First-principles data

- GaAl$_2$B$_2$As$_5$ (space group #44): mBJ harmonic mean of the directional hole effective masses 0.303 m₀